Si2N2O on Si(001), Si dangling bond (backed by three Si, a centre of the Pb family) near the interface, 0.8 Å into the Si from interface 1, total charge 0, reaction: Si• + H2 → Si-H + H / hybrid DFT (HSE06) (remark: one path at one site in one model; an end point may not be fully relaxed; this method missed its lab check) / reaction energy from isolated reactants to isolated products: 1.30 eV
Si3≡C• dangling bond near the Al$_2$O$_3$/4H-SiC(0001) interface, 0.9 Å into the 4H-SiC from interface 2, the C face, (000-1), of 4H-SiC against Al2O3, total charge 0, reaction: C• + H2 → C-H + H / DFT (r2SCAN) (remark: one path at one site in one model; the same calculation in HSE06 missed its lab check) / reaction energy from isolated reactants to isolated products: 0.45 eV
a Ge dangling bond (backed by three Ge) near the interface of nitrided GeO2 on Ge(001), 0.9 Å into the Ge from interface 1, total charge 0, reaction: Ge• + H2 → Ge-H + H / LC-ωPBE (remark: one path at one site in one model; not checked against measurements) / reaction energy from isolated reactants to isolated products: 1.23 eV
a C dangling bond (backed by three Si, a C adatom over a second-layer C) near the interface of SiO2 on the polar faces of 4H-SiC, 0.5 Å into the amorphous SiO2 from interface 1, the Si face, (0001), of 4H-SiC against SiO2, total charge 0, reaction: C• + H2 → C-H + H / HISS (remark: one path at one site in one model; the same calculation in HSE06 missed its lab check) / reaction energy from isolated reactants to isolated products: -0.17 eV
Si dangling bond back-bonded to three O atoms near the SiO$_2$/Si(110) interface, 4.3 Å into the amorphous SiO2 from interface 2, total charge 0, reaction: Si• + HF → Si-F + H / r2SCAN+rVV10 (remark: one path at one site in one model; may include a change elsewhere in the stack; not checked against measurements) / reaction energy from isolated reactants to isolated products: -1.10 eV
threefold-coordinated N with a dangling bond (bonded to two Ga and one Al) near Si$_3$N$_4$/Al$_{0.25}$Ga$_{0.75}$N interfaces on polar Al$_{0.25}$Ga$_{0.75}$N faces, 0.9 Å into the Al0.25Ga0.75N from interface 2, the N face, (000-1), of Al0.25Ga0.75N against Si3N4, total charge 0, reaction: N• + H2 → N-H + H / r2SCAN+rVV10 (remark: one path at one site in one model; not checked against measurements) / reaction energy from isolated reactants to isolated products: -0.18 eV
Ge dangling bond (back-bonds to two Ge and one Si) near the interface of SiO$_2$ on strain-relaxed Si$_{0.25}$Ge$_{0.75}$(001), 0.5 Å into the Si0.25Ge0.75 from interface 2, total charge 0, reaction: Ge• + H2 → Ge-H + H / r2SCAN+rVV10 (remark: one path at one site in one model; the same calculation in HSE06 missed its lab check) / reaction energy from isolated reactants to isolated products: 1.33 eV
Si$_{0.5}$Ge$_{0.5}$(001)/SiO$_2$ interface with Si$_{0.5}$Ge$_{0.5}$ pseudomorphically strained to Si, Si dangling bond (backed by two Si and one Ge, a centre of the Pb family) near the interface, 0.9 Å into the Si0.5Ge0.5 from interface 1, total charge 0, reaction: Si• + HF → Si-F + H / DFT (r2SCAN) (remark: one path at one site in one model; an end point may not be fully relaxed; not checked against measurements) / reaction energy from isolated reactants to isolated products: 0.26 eV
near-interfacial Si DB (back bonds to two Si and one O) in the HfO$_2$/SiO$_2$/Si(001) structure with a nitrided SiO$_2$ layer, 0.4 Å into the Si from interface 1, the upper (001) face of Si against SiO2, total charge 0, reaction: Si• + H2 → Si-H + H / HISS (remark: one path at one site in one model; the same calculation in HSE06 missed its lab check) / reaction energy from isolated reactants to isolated products: 0.82 eV
Si dangling bond backed by three Si atoms near the interface of SiO$_2$ on Si$_{0.75}$Ge$_{0.25}$(001) under strain to Si, 0.8 Å into the Si0.75Ge0.25 from interface 2, total charge 0, reaction: Si• + HCl → Si-Cl + H / hybrid DFT (HSE06) (remark: one path at one site in one model; not checked against measurements) / reaction energy from isolated reactants to isolated products: 1.26 eV
AsGaIn≡As• defect near the interface of Al$_2$O$_3$ on As-ended In$_{0.5}$Ga$_{0.5}$As(001), 1.4 Å into the In0.5Ga0.5As from interface 2, the lower As-terminated (001) face of In0.5Ga0.5As against Al2O3, total charge 0, reaction: As• + H2 → As-H + H / HISS (remark: one path at one site in one model; the dangling bond's spin starts on another atom; not checked against measurements) / reaction energy from isolated reactants to isolated products: 1.47 eV